We ran PBEsol on r²SCAN geometries on dissolved Fe in PtAl2 (space group Fm-3m) (rich limits set by the pure elements or spontaneous vacancies, ignoring other compounds) (remark: the same calculation in r2SCAN missed its lab check) and found that its equilibrium activation energy of diffusion by Al vacancies, from its most stable site (Pt-rich) is 2.15 eV and its equilibrium activation energy of diffusion by Al vacancies, from its most stable site (Al-rich) is 5.34 eV.